First-principles data

tetragonal NiCoP in P4/nmm, (100) biaxial strain, ε = -3% by PBEsol -> atomic volume 10 Å3/atom
trigonal Pb3Al2La2Ge in P3m1, -0.8% uniaxial strain parallel to [11-20] by PET-OMAD-S (machine-learned potential) -> atomic volume 28 Å3/atom